DFT results

Fe7Co2 in P-3m1
functional: SevenNet-l3i5 (machine-learned potential)
energy of formation: -0.07 eV/atom